Relaxed structures from a DFT study of S on Sb's site at the Sb core of the 90° Shockley partial in GaSb (F-43m)

They can include metastable forms and reference structures, such as a clean host or a free molecule. Learned potentials proposed many of the starting structures, and made any amorphous part.

The defect in the dipole's cell (Ga288SSb287, charge +1), relaxed in r2SCAN:
576
Lattice="21.2393 -21.3152 0.0118 23.7565 21.3152 -0.032 0 0 17.3492" pbc="T T T"
Sb 22.119 -18.209 0.032
Ga 24.597 -17.312 0.024
Sb 24.481 -14.654 0.014
Sb 16.967 -14.645 0.026
Ga 19.474 -13.753 0.024
Ga 26.949 -13.722 0.003
Sb 11.882 -11.109 0.029
Sb 19.437 -11.088 0.014
Ga 21.945 -10.206 0.006
Sb 21.978 -7.543 0.002
Ga 31.894 -6.727 -0.006
Ga 9.309 -6.628 0.024
Ga 16.978 -6.647 0.001
Sb 9.218 -3.959 0.027
Ga 4.153 -3.108 0.031
Ga 19.652 -3.105 -0.005
Sb 20.013 -0.455 -0.006
Sb 41.279 -0.464 0.043
Sb 38.356 3.049 0.028
Sb 22.86 3.108 -0.012
Sb 15.524 3.236 -0.004
Ga 33.08 3.885 0.047
Ga 25.387 4.008 -0.016
Ga 40.843 4.009 0.014
Ga 18 4.065 -0.007
Sb 33.106 6.581 0.014
Sb 18.069 6.701 -0.001
Sb 25.507 6.667 -0.009
Ga 28.032 7.539 -0.005
Ga 35.634 7.507 0.008
Ga 20.555 7.575 -0.009
Sb 20.575 10.224 0.001
Sb 28.069 10.205 -0.001
Ga 15.602 11.075 0.014
Ga 23.065 11.113 -0.007
Ga 30.589 11.083 0.014
Sb 23.023 13.77 -0.001
Sb 30.561 13.757 0.003
Ga 18.031 14.634 0.014
Ga 25.519 14.654 -0.003
Sb 25.409 17.314 -0.002
Ga 20.382 18.198 0.015
Sb 39.166 -4.034 0.052
Ga 34.36 -3.113 0.093
S 34.211 -0.751 0.108
Sb 3.776 -0.45 0.11
Ga 1.234 0.447 0.053
Ga 8.6 0.432 0.088
Sb 15.565 13.718 0.052
Ga 38.731 0.386 0.171
Ga 14.951 0.675 0.332
Ga 12.662 0.663 1.34
Sb 13.228 -3.864 2.009
Sb 11.88 3.155 2.026
Sb 30.629 -11.089 2.136
Ga 33.131 -10.267 2.149
Sb 33.113 -7.64 2.145
Ga 28.199 -6.678 2.148
Ga 13.172 -6.556 2.101
Sb 28.291 -4.025 2.144
Ga 30.788 -3.177 2.149
Ga 15.854 -3.046 2.141
Sb 31.162 -0.535 2.073
Sb 23.738 -0.441 2.14
Ga 26.295 0.454 2.075
Sb 26.645 3.102 2.139
Ga 29.221 3.952 2.141
Ga 7.037 4.057 2.128
Ga 14.293 4.149 2.129
Ga 9.421 7.596 2.098
Sb 18.386 -18.198 2.206
Ga 20.874 -17.298 2.2
Sb 20.747 -14.642 2.188
Sb 28.189 -14.618 2.154
Ga 15.659 -13.797 2.195
Ga 23.239 -13.757 2.179
Sb 15.651 -11.108 2.179
Sb 23.194 -11.1 2.171
Ga 10.625 -10.174 2.199
Ga 18.172 -10.207 2.185
Ga 25.683 -10.205 2.168
Sb 25.706 -7.553 2.162
Sb 10.636 -7.474 2.187
Sb 18.209 -7.532 2.187
Ga 20.735 -6.655 2.173
Ga 35.553 -6.675 2.21
Sb 5.458 -3.974 2.208
Sb 20.864 -3.989 2.178
Ga 23.392 -3.091 2.156
Ga 7.968 -3.028 2.238
Ga 37.991 -3.027 2.216
Sb 37.325 -0.471 2.248
Sb 16.41 -0.427 2.24
Ga 18.901 0.452 2.193
Ga 42.52 0.462 2.176
Sb 34.368 2.92 2.195
Sb 4.597 3.102 2.183
Sb 19.153 3.111 2.164
Ga 36.993 3.851 2.189
Ga 21.65 4.006 2.159
Sb 29.304 6.629 2.153
Sb 36.894 6.559 2.173
Sb 21.767 6.665 2.161
Sb 14.353 6.761 2.163
Ga 31.853 7.479 2.197
Ga 16.847 7.578 2.166
Ga 24.268 7.562 2.159
Sb 16.848 10.215 2.177
Sb 24.308 10.224 2.165
Sb 31.875 10.18 2.18
Ga 19.329 11.103 2.167
Ga 26.816 11.111 2.165
Sb 19.284 13.752 2.174
Sb 26.79 13.777 2.169
Ga 21.765 14.645 2.169
Ga 29.301 14.673 2.174
Sb 21.649 17.297 2.171
Ga 24.124 18.193 2.165
Sb 23.785 20.854 2.176
Sb 35.55 -4.022 2.269
Ga 33.735 0.295 2.268
Ga 5.082 0.455 2.263
Sb 7.672 -0.363 2.422
Sb 12.669 -0.378 3.873
Ga 12.074 -2.977 4.23
Ga 29.937 0.412 4.203
Ga 38.811 0.413 4.209
Ga 10.679 4.107 4.227
Sb 24.477 -14.654 4.349
Ga 26.958 -13.766 4.338
Sb 19.446 -11.093 4.347
Sb 26.904 -11.119 4.331
Ga 14.391 -10.167 4.337
Ga 21.952 -10.211 4.34
Ga 29.388 -10.248 4.312
Sb 29.381 -7.616 4.316
Sb 14.408 -7.47 4.308
Sb 21.986 -7.55 4.335
Ga 31.88 -6.837 4.316
Ga 24.487 -6.653 4.328
Sb 31.894 -4.224 4.3
Sb 24.608 -3.996 4.32
Sb 39.201 -4.034 4.347
Ga 19.617 -3.081 4.341
Ga 27.115 -3.107 4.309
Sb 27.426 -0.458 4.272
Sb 41.342 -0.454 4.343
Ga 22.54 0.457 4.342
Sb 30.457 3.034 4.325
Sb 15.443 3.106 4.274
Sb 22.874 3.11 4.323
Sb 8.207 3.225 4.33
Ga 17.927 3.994 4.325
Ga 25.403 4.005 4.308
Ga 40.848 4.012 4.335
Sb 10.656 6.738 4.252
Sb 18.038 6.652 4.332
Sb 25.521 6.671 4.32
Ga 20.528 7.543 4.327
Ga 35.633 7.491 4.342
Ga 13.132 7.608 4.329
Ga 28.047 7.553 4.315
Sb 13.119 10.233 4.328
Sb 20.56 10.198 4.331
Sb 28.093 10.229 4.327
Ga 15.607 11.094 4.335
Ga 23.051 11.096 4.334
Ga 30.619 11.13 4.336
Sb 15.574 13.734 4.344
Sb 23.012 13.754 4.338
Sb 30.624 13.822 4.335
Ga 18.045 14.636 4.34
Ga 25.506 14.64 4.336
Sb 25.388 17.299 4.336
Ga 20.413 18.203 4.342
Sb 22.125 -18.204 4.37
Ga 24.604 -17.306 4.364
Sb 16.979 -14.644 4.358
Ga 19.484 -13.755 4.354
Sb 11.881 -11.12 4.361
Ga 16.952 -6.609 4.353
Ga 9.39 -6.509 4.364
Sb 17.044 -3.934 4.361
Sb 9.412 -3.795 4.368
Ga 4.122 -3.122 4.366
Sb 3.76 -0.46 4.369
Sb 19.988 -0.432 4.413
Ga 15.154 0.433 4.389
Ga 1.248 0.456 4.357
Sb 38.358 3.063 4.357
Ga 33.104 3.787 4.396
Sb 33.116 6.517 4.37
Ga 34.306 -3.265 4.485
Ga 8.785 0.656 4.691
Sb 33.904 -0.669 4.914
Ga 11.069 0.646 5.698
Sb 31.25 -0.657 6.222
Ga 30.766 -3.244 6.444
Sb 11.827 3.137 6.374
Ga 9.429 7.578 6.44
Sb 18.37 -18.201 6.545
Ga 20.863 -17.304 6.541
Sb 20.741 -14.646 6.529
Sb 28.186 -14.612 6.523
Ga 23.235 -13.764 6.521
Ga 15.704 -13.747 6.522
Sb 15.672 -11.074 6.503
Sb 23.189 -11.105 6.512
Sb 30.631 -11.099 6.479
Ga 10.625 -10.18 6.527
Ga 18.191 -10.196 6.513
Ga 25.679 -10.213 6.498
Ga 33.119 -10.242 6.509
Sb 25.699 -7.562 6.497
Sb 33.114 -7.616 6.51
Sb 10.634 -7.481 6.529
Sb 18.225 -7.532 6.504
Ga 20.747 -6.654 6.501
Ga 28.195 -6.699 6.486
Ga 13.167 -6.558 6.497
Sb 28.272 -4.053 6.48
Sb 5.431 -4.007 6.526
Sb 20.875 -3.993 6.495
Sb 13.215 -3.863 6.483
Ga 7.929 -3.053 6.518
Ga 23.402 -3.096 6.489
Ga 37.982 -3.141 6.515
Sb 37.767 -0.474 6.46
Sb 23.76 -0.447 6.493
Ga 26.275 0.473 6.454
Ga 42.554 0.465 6.501
Sb 4.594 3.115 6.524
Sb 19.128 3.102 6.5
Sb 26.633 3.117 6.482
Ga 14.311 4.01 6.459
Ga 21.641 3.994 6.487
Ga 29.191 3.99 6.465
Ga 37.061 3.976 6.528
Ga 7.046 4.067 6.527
Sb 36.955 6.646 6.512
Sb 14.333 6.661 6.477
Sb 21.761 6.657 6.496
Sb 29.292 6.655 6.489
Ga 24.267 7.548 6.489
Ga 31.84 7.5 6.507
Ga 16.814 7.551 6.492
Sb 16.833 10.199 6.502
Sb 24.304 10.21 6.499
Sb 31.87 10.193 6.503
Ga 19.323 11.078 6.497
Ga 26.813 11.091 6.497
Sb 19.288 13.726 6.495
Sb 26.779 13.756 6.502
Ga 21.764 14.643 6.507
Ga 29.288 14.643 6.5
Sb 21.66 17.3 6.51
Ga 24.135 18.201 6.512
Sb 23.841 20.869 6.519
Ga 35.601 -6.776 6.554
Sb 35.579 -4.15 6.598
Ga 15.808 -3.007 6.552
Sb 7.337 -0.436 6.624
Ga 4.855 0.452 6.577
Ga 18.675 0.458 6.573
Sb 34.543 3.029 6.607
Sb 16.074 -0.345 6.733
Ga 35.309 0.462 6.862
Sb 11.065 -0.414 8.212
Ga 30.141 0.439 8.48
Ga 29.409 -10.207 8.647
Sb 14.442 -7.517 8.644
Ga 27.124 -3.094 8.642
Ga 11.718 -3.01 8.558
Sb 27.552 -0.454 8.563
Ga 38.905 0.424 8.635
Ga 22.53 0.462 8.638
Sb 30.483 3.081 8.611
Ga 10.693 4.085 8.559
Sb 10.646 6.713 8.607
Ga 13.134 7.558 8.642
Sb 13.124 10.185 8.646
Sb 22.122 -18.207 8.713
Ga 24.599 -17.309 8.704
Sb 24.485 -14.65 8.69
Sb 16.971 -14.64 8.699
Ga 19.479 -13.75 8.698
Ga 26.953 -13.718 8.679
Sb 11.882 -11.105 8.701
Sb 19.44 -11.086 8.689
Sb 26.916 -11.075 8.671
Ga 14.403 -10.197 8.675
Ga 21.948 -10.204 8.68
Sb 29.425 -7.562 8.655
Sb 21.98 -7.542 8.676
Ga 24.487 -6.653 8.666
Ga 31.918 -6.701 8.671
Ga 9.307 -6.629 8.698
Ga 16.978 -6.645 8.675
Sb 31.966 -4.053 8.659
Sb 39.205 -4.09 8.666
Sb 9.215 -3.96 8.703
Sb 17.102 -3.981 8.667
Sb 24.611 -3.99 8.661
Ga 4.154 -3.111 8.712
Ga 19.65 -3.103 8.667
Sb 20.014 -0.453 8.665
Sb 41.396 -0.464 8.682
Sb 8.27 3.108 8.666
Sb 22.863 3.111 8.66
Sb 38.353 3.056 8.702
Sb 15.524 3.236 8.669
Ga 33.088 3.897 8.708
Ga 25.392 4.008 8.65
Ga 40.847 4.015 8.69
Ga 17.997 4.073 8.664
Sb 33.107 6.589 8.682
Sb 18.064 6.711 8.667
Sb 25.509 6.667 8.663
Ga 28.035 7.538 8.663
Ga 35.634 7.513 8.674
Ga 20.553 7.577 8.664
Sb 20.571 10.225 8.673
Sb 28.07 10.204 8.671
Ga 15.61 11.054 8.684
Ga 23.064 11.11 8.669
Ga 30.593 11.072 8.68
Sb 15.582 13.687 8.715
Sb 30.562 13.75 8.675
Sb 23.021 13.766 8.677
Ga 18.054 14.586 8.666
Ga 25.518 14.651 8.675
Sb 25.41 17.311 8.68
Ga 20.406 18.184 8.68
Ga 34.467 -3.26 8.812
Sb 3.785 -0.452 8.802
Ga 8.595 0.43 8.767
Ga 1.25 0.45 8.759
Ga 14.951 0.675 9.006
Sb 35.002 -0.686 9.302
Ga 12.662 0.662 10.015
Sb 13.229 -3.863 10.684
Sb 37.591 -0.653 10.664
Sb 31.081 -0.499 10.739
Ga 26.281 0.459 10.74
Sb 11.881 3.153 10.701
Sb 28.186 -14.623 10.83
Sb 23.194 -11.1 10.846
Sb 30.623 -11.101 10.811
Ga 33.124 -10.288 10.822
Ga 25.683 -10.204 10.842
Sb 33.108 -7.665 10.821
Sb 25.708 -7.55 10.834
Ga 20.733 -6.656 10.846
Ga 28.202 -6.673 10.819
Ga 13.172 -6.555 10.776
Sb 20.861 -3.989 10.849
Sb 28.297 -4.017 10.813
Ga 30.793 -3.159 10.829
Ga 23.388 -3.091 10.825
Ga 15.856 -3.044 10.816
Sb 23.729 -0.44 10.808
Sb 19.153 3.116 10.836
Sb 26.644 3.105 10.81
Ga 21.651 4.009 10.832
Ga 29.218 3.957 10.812
Ga 7.036 4.053 10.804
Ga 14.294 4.147 10.803
Sb 29.303 6.633 10.826
Sb 36.884 6.56 10.842
Sb 21.765 6.668 10.836
Sb 14.353 6.758 10.837
Ga 9.417 7.586 10.772
Ga 16.847 7.575 10.843
Ga 24.269 7.56 10.833
Sb 24.306 10.222 10.842
Ga 19.33 11.097 10.846
Ga 26.815 11.107 10.84
Sb 26.789 13.773 10.847
Ga 21.762 14.639 10.849
Ga 29.301 14.667 10.848
Ga 24.12 18.192 10.847
Sb 18.381 -18.198 10.884
Ga 20.872 -17.298 10.88
Sb 20.744 -14.643 10.864
Ga 15.653 -13.8 10.867
Ga 23.237 -13.758 10.855
Sb 15.648 -11.11 10.854
Ga 10.625 -10.174 10.874
Ga 18.169 -10.209 10.859
Sb 10.636 -7.474 10.862
Sb 18.207 -7.534 10.861
Ga 35.586 -6.822 10.924
Sb 5.458 -3.979 10.886
Ga 38 -3.265 10.854
Ga 7.967 -3.03 10.916
Sb 16.413 -0.426 10.913
Ga 18.905 0.457 10.865
Ga 42.495 0.463 10.88
Sb 34.287 3.004 10.937
Sb 4.597 3.099 10.861
Ga 36.936 3.849 10.855
Ga 31.852 7.48 10.872
Sb 16.848 10.21 10.858
Sb 31.875 10.181 10.854
Sb 19.283 13.744 10.854
Sb 21.646 17.294 10.852
Sb 23.767 20.852 10.873
Sb 35.56 -4.199 10.994
Ga 5.082 0.453 10.953
Sb 7.671 -0.365 11.103
Ga 33.532 0.441 11.174
Sb 12.672 -0.378 12.548
Ga 12.077 -2.977 12.905
Ga 29.869 0.434 12.881
Sb 15.444 3.106 12.949
Ga 10.679 4.103 12.901
Sb 10.655 6.733 12.927
Sb 22.124 -18.208 13.047
Ga 24.602 -17.309 13.039
Sb 16.96 -14.66 13.033
Sb 24.474 -14.658 13.024
Ga 19.47 -13.767 13.03
Ga 26.954 -13.771 13.013
Sb 11.881 -11.12 13.037
Sb 19.438 -11.103 13.021
Sb 26.899 -11.124 13.006
Ga 29.382 -10.257 12.985
Ga 14.39 -10.168 13.012
Ga 21.945 -10.218 13.014
Sb 21.98 -7.556 13.008
Sb 29.369 -7.625 12.988
Sb 14.409 -7.471 12.983
Ga 31.869 -6.856 12.986
Ga 24.481 -6.657 12.999
Ga 16.953 -6.61 13.027
Ga 9.391 -6.51 13.04
Sb 31.867 -4.243 12.974
Sb 24.598 -3.999 12.99
Sb 17.046 -3.934 13.035
Sb 9.415 -3.796 13.043
Ga 4.117 -3.124 13.044
Ga 19.618 -3.081 13.015
Ga 27.101 -3.108 12.975
Sb 27.378 -0.455 12.952
Sb 41.188 -0.467 12.986
Ga 38.593 0.433 13
Ga 22.542 0.457 13.019
Sb 30.435 3.048 13.011
Sb 22.874 3.11 12.997
Sb 38.304 3.084 13.024
Sb 8.208 3.222 13.005
Ga 17.929 3.994 13.001
Ga 25.403 4.004 12.984
Ga 40.83 3.993 13.01
Sb 18.038 6.651 13.01
Sb 25.522 6.669 12.995
Ga 20.528 7.546 13.006
Ga 35.628 7.492 13.021
Ga 13.131 7.599 13.004
Ga 28.048 7.551 12.994
Sb 13.116 10.222 13.004
Sb 20.557 10.202 13.015
Sb 28.094 10.226 13.003
Ga 15.612 11.055 13.037
Ga 23.049 11.096 13.011
Ga 30.618 11.129 13.012
Sb 23.007 13.755 13.019
Sb 30.625 13.821 13.01
Ga 18.043 14.609 13.032
Ga 25.503 14.639 13.013
Sb 25.382 17.299 13.017
Ga 20.396 18.2 13.017
Sb 39.197 -4.061 13.06
Ga 34.281 -3.297 13.136
Sb 3.744 -0.463 13.053
Sb 19.99 -0.431 13.086
Ga 1.225 0.45 13.052
Ga 15.158 0.433 13.063
Ga 33.064 3.852 13.136
Sb 33.098 6.559 13.077
Sb 15.584 13.685 13.079
Ga 8.791 0.655 13.366
Sb 33.781 -0.709 13.585
Ga 11.074 0.647 14.373
Sb 31.16 -0.682 14.888
Sb 11.828 3.138 15.05
Sb 28.236 -4.066 15.15
Ga 30.726 -3.279 15.12
Ga 14.312 4.009 15.135
Ga 9.427 7.575 15.114
Sb 18.354 -18.209 15.217
Ga 20.853 -17.314 15.211
Sb 20.73 -14.655 15.203
Sb 28.185 -14.614 15.197
Ga 15.688 -13.764 15.2
Ga 23.226 -13.772 15.195
Sb 15.665 -11.087 15.178
Sb 23.181 -11.113 15.186
Sb 30.627 -11.103 15.152
Ga 33.117 -10.251 15.182
Ga 10.626 -10.18 15.205
Ga 18.184 -10.205 15.187
Ga 25.671 -10.222 15.171
Sb 25.686 -7.571 15.169
Sb 33.098 -7.627 15.183
Sb 10.636 -7.481 15.204
Sb 18.222 -7.538 15.178
Ga 20.744 -6.658 15.175
Ga 28.178 -6.711 15.157
Ga 13.168 -6.558 15.172
Sb 5.434 -4.008 15.199
Sb 20.873 -3.997 15.169
Sb 13.218 -3.863 15.158
Ga 37.954 -3.158 15.22
Ga 7.931 -3.054 15.191
Ga 23.4 -3.099 15.165
Ga 15.81 -3.007 15.227
Sb 23.753 -0.45 15.176
Ga 42.422 0.443 15.184
Ga 4.862 0.451 15.246
Ga 18.679 0.456 15.249
Ga 26.265 0.472 15.153
Sb 4.596 3.113 15.197
Sb 19.13 3.1 15.175
Sb 26.624 3.116 15.164
Ga 37.015 3.945 15.23
Ga 21.642 3.991 15.163
Ga 29.179 3.99 15.158
Ga 7.047 4.066 15.2
Sb 36.935 6.623 15.19
Sb 14.333 6.66 15.155
Sb 21.762 6.655 15.171
Sb 29.288 6.656 15.173
Ga 16.818 7.54 15.179
Ga 24.268 7.546 15.165
Ga 31.828 7.525 15.208
Sb 16.838 10.185 15.201
Sb 24.305 10.209 15.174
Sb 31.866 10.21 15.19
Ga 19.32 11.087 15.185
Ga 26.813 11.09 15.173
Sb 19.279 13.739 15.201
Sb 26.78 13.755 15.176
Ga 29.288 14.643 15.173
Ga 21.754 14.652 15.185
Sb 21.64 17.311 15.193
Ga 24.118 18.206 15.187
Sb 23.756 20.866 15.187
Ga 35.57 -6.752 15.25
Sb 35.532 -4.11 15.288
Sb 37.631 -0.507 15.275
Sb 7.341 -0.437 15.297
Sb 34.505 2.964 15.315
Sb 16.076 -0.345 15.408
Ga 35.133 0.335 15.585
Sb 11.068 -0.414 16.885
Ga 11.72 -3.009 17.232
Ga 30.167 0.416 17.185
Ga 10.694 4.088 17.234
Sb 26.909 -11.082 17.345
Ga 29.401 -10.216 17.32
Sb 29.404 -7.575 17.327
Sb 14.442 -7.519 17.319
Ga 24.485 -6.655 17.342
Sb 31.924 -4.09 17.322
Sb 17.102 -3.983 17.343
Sb 24.607 -3.992 17.339
Ga 27.118 -3.096 17.324
Sb 27.564 -0.458 17.251
Ga 22.529 0.458 17.324
Sb 8.271 3.11 17.34
Sb 30.48 3.066 17.295
Sb 10.647 6.717 17.282
Ga 13.134 7.562 17.318
Sb 13.122 10.191 17.323
Ga 14.402 -10.2 17.35
